{"formula": "gaseous MoCl4(NMe2)", "case": "name: tetrachloro(dimethylamido)molybdenum", "xc": "binary-encounter-Bethe (BEB) theory on G0W0 levels//ωB97X-D3(BJ)", "remark": "not checked against measurements", "total electron-impact ionization cross section at 70 eV [Å²]": 27.5, "total electron-impact ionization cross section at 100 eV [Å²]": 26.4, "total electron-impact ionization cross section at 200 eV [Å²]": 20.6, "total electron-impact ionization cross section at 500 eV [Å²]": 11.9, "total electron-impact ionization cross section at 1000 eV [Å²]": 7.15}
{"formula": "gaseous CoS", "case": "name: cobalt monosulfide", "xc": "binary-encounter-Bethe (BEB) theory on Hartree-Fock orbitals with an ωB97M-V threshold", "remark": "not checked against measurements", "total electron-impact ionization cross section at 70 eV [Å²]": 7.72, "total electron-impact ionization cross section at 100 eV [Å²]": 7.43, "total electron-impact ionization cross section at 200 eV [Å²]": 6.04, "total electron-impact ionization cross section at 500 eV [Å²]": 3.75, "total electron-impact ionization cross section at 1000 eV [Å²]": 2.35}
{"formula": "gaseous PbMe2", "case": "name: dimethyllead", "xc": "binary-encounter-Bethe (BEB) theory on G0W0 levels//ωB97X-D3(BJ)", "remark": "not checked against measurements; too low, as an outer core shell is left out", "total electron-impact ionization cross section at 70 eV [Å²]": 11.7, "total electron-impact ionization cross section at 100 eV [Å²]": 10.9, "total electron-impact ionization cross section at 200 eV [Å²]": 8.09, "total electron-impact ionization cross section at 500 eV [Å²]": 4.52, "total electron-impact ionization cross section at 1000 eV [Å²]": 2.69}
{"formula": "gaseous TiHF2", "case": "name: difluorohydridotitanium", "xc": "binary-encounter-Bethe (BEB) theory on G0W0 levels//ωB97X-D3(BJ)", "remark": "not checked against measurements", "total electron-impact ionization cross section at 70 eV [Å²]": 6.11, "total electron-impact ionization cross section at 100 eV [Å²]": 6.37, "total electron-impact ionization cross section at 200 eV [Å²]": 5.65, "total electron-impact ionization cross section at 500 eV [Å²]": 3.66, "total electron-impact ionization cross section at 1000 eV [Å²]": 2.31}
{"formula": "gaseous SeCl(NEtMe)", "case": "name: chloro(ethylmethylamido)selenium", "xc": "binary-encounter-Bethe (BEB) theory on G0W0 levels//ωB97X-D3(BJ)", "remark": "not checked against measurements", "total electron-impact ionization cross section at 70 eV [Å²]": 19.1, "total electron-impact ionization cross section at 100 eV [Å²]": 18.3, "total electron-impact ionization cross section at 200 eV [Å²]": 14.2, "total electron-impact ionization cross section at 500 eV [Å²]": 8.14, "total electron-impact ionization cross section at 1000 eV [Å²]": 4.89}
{"formula": "gaseous SiF2(OiPr)", "case": "name: difluoro(isopropoxo)silicon", "xc": "binary-encounter-Bethe (BEB) theory on G0W0 levels//ωB97X-D3(BJ)", "remark": "not checked against measurements", "total electron-impact ionization cross section at 70 eV [Å²]": 14.3, "total electron-impact ionization cross section at 100 eV [Å²]": 14.5, "total electron-impact ionization cross section at 200 eV [Å²]": 12.1, "total electron-impact ionization cross section at 500 eV [Å²]": 7.45, "total electron-impact ionization cross section at 1000 eV [Å²]": 4.60}
{"formula": "gaseous Co(CF3)(CO)3", "case": "name: tricarbonyl(trifluoromethyl)cobalt", "xc": "binary-encounter-Bethe (BEB) theory on G0W0 levels//ωB97X-D3(BJ)", "remark": "not checked against measurements; a ground state's spin is unsure", "total electron-impact ionization cross section at 70 eV [Å²]": 16.9, "total electron-impact ionization cross section at 100 eV [Å²]": 17.9, "total electron-impact ionization cross section at 200 eV [Å²]": 16.2, "total electron-impact ionization cross section at 500 eV [Å²]": 10.8, "total electron-impact ionization cross section at 1000 eV [Å²]": 6.88}
{"formula": "gaseous Zr(GeH3)Cl3", "case": "name: trichloro(germyl)zirconium", "xc": "binary-encounter-Bethe (BEB) theory on G0W0 levels//ωB97X-D3(BJ)", "remark": "not checked against measurements", "total electron-impact ionization cross section at 70 eV [Å²]": 19.3, "total electron-impact ionization cross section at 100 eV [Å²]": 18.2, "total electron-impact ionization cross section at 200 eV [Å²]": 13.9, "total electron-impact ionization cross section at 500 eV [Å²]": 7.86, "total electron-impact ionization cross section at 1000 eV [Å²]": 4.70}
{"formula": "gaseous SnH3(tBu)", "case": "name: (tert-butyl)trihydridotin", "xc": "binary-encounter-Bethe (BEB) theory on G0W0 levels//ωB97X-D3(BJ)", "remark": "not checked against measurements", "total electron-impact ionization cross section at 70 eV [Å²]": 17.2, "total electron-impact ionization cross section at 100 eV [Å²]": 16.3, "total electron-impact ionization cross section at 200 eV [Å²]": 12.5, "total electron-impact ionization cross section at 500 eV [Å²]": 7.10, "total electron-impact ionization cross section at 1000 eV [Å²]": 4.25}
{"formula": "gaseous SbCl3(OMe2)", "case": "name: trichloro(dimethyl ether)antimony", "xc": "binary-encounter-Bethe (BEB) theory on Hartree-Fock orbitals with an ωB97M-V threshold", "remark": "not checked against measurements", "total electron-impact ionization cross section at 70 eV [Å²]": 20.0, "total electron-impact ionization cross section at 100 eV [Å²]": 19.4, "total electron-impact ionization cross section at 200 eV [Å²]": 15.2, "total electron-impact ionization cross section at 500 eV [Å²]": 8.79, "total electron-impact ionization cross section at 1000 eV [Å²]": 5.30}
{"formula": "gaseous Ti(NCO)(NMe2)3", "case": "name: tris(dimethylamido)(isocyanato)titanium", "xc": "binary-encounter-Bethe (BEB) theory on Hartree-Fock orbitals with an ωB97M-V threshold", "remark": "not checked against measurements", "total electron-impact ionization cross section at 70 eV [Å²]": 30.5, "total electron-impact ionization cross section at 100 eV [Å²]": 30.2, "total electron-impact ionization cross section at 200 eV [Å²]": 24.5, "total electron-impact ionization cross section at 500 eV [Å²]": 14.6, "total electron-impact ionization cross section at 1000 eV [Å²]": 8.92}
{"formula": "gaseous Sc(NH2)(OEt)2", "case": "name: amidodiethoxoscandium", "xc": "binary-encounter-Bethe (BEB) theory on Hartree-Fock orbitals with an ωB97M-V threshold", "remark": "not checked against measurements", "total electron-impact ionization cross section at 70 eV [Å²]": 19.6, "total electron-impact ionization cross section at 100 eV [Å²]": 19.4, "total electron-impact ionization cross section at 200 eV [Å²]": 15.9, "total electron-impact ionization cross section at 500 eV [Å²]": 9.54, "total electron-impact ionization cross section at 1000 eV [Å²]": 5.84}
{"formula": "gaseous Si(OH)2", "case": "name: dihydroxosilicon", "xc": "binary-encounter-Bethe (BEB) theory on G0W0 levels//ωB97X-D3(BJ)", "remark": "not checked against measurements", "total electron-impact ionization cross section at 70 eV [Å²]": 7.05, "total electron-impact ionization cross section at 100 eV [Å²]": 6.97, "total electron-impact ionization cross section at 200 eV [Å²]": 5.70, "total electron-impact ionization cross section at 500 eV [Å²]": 3.43, "total electron-impact ionization cross section at 1000 eV [Å²]": 2.10}
{"formula": "gaseous AlMe3(NHMe2)", "case": "name: (dimethylamine)trimethylaluminium", "xc": "binary-encounter-Bethe (BEB) theory on G0W0 levels//ωB97X-D3(BJ)", "remark": "not checked against measurements", "total electron-impact ionization cross section at 70 eV [Å²]": 22.3, "total electron-impact ionization cross section at 100 eV [Å²]": 21.3, "total electron-impact ionization cross section at 200 eV [Å²]": 16.5, "total electron-impact ionization cross section at 500 eV [Å²]": 9.50, "total electron-impact ionization cross section at 1000 eV [Å²]": 5.71}
{"formula": "gaseous SnCl(NH2)", "case": "name: amidochlorotin", "xc": "binary-encounter-Bethe (BEB) theory on G0W0 levels//ωB97X-D3(BJ)", "remark": "not checked against measurements", "total electron-impact ionization cross section at 70 eV [Å²]": 10.8, "total electron-impact ionization cross section at 100 eV [Å²]": 10.1, "total electron-impact ionization cross section at 200 eV [Å²]": 7.64, "total electron-impact ionization cross section at 500 eV [Å²]": 4.31, "total electron-impact ionization cross section at 1000 eV [Å²]": 2.57}
{"formula": "gaseous MoCl4(OH)", "case": "name: tetrachloro(hydroxo)molybdenum", "xc": "binary-encounter-Bethe (BEB) theory on G0W0 levels//ωB97X-D3(BJ)", "remark": "not checked against measurements", "total electron-impact ionization cross section at 70 eV [Å²]": 20.3, "total electron-impact ionization cross section at 100 eV [Å²]": 19.7, "total electron-impact ionization cross section at 200 eV [Å²]": 15.5, "total electron-impact ionization cross section at 500 eV [Å²]": 9.01, "total electron-impact ionization cross section at 1000 eV [Å²]": 5.44}